Calculated properties

Cu4Ge2SeS5 (space group P1) was studied in HSE12s, where its enthalpy of mixing ΔH_mix from the Cc end members Cu2GeSe3 and Cu2GeS3 equals 8.476 meV per atom.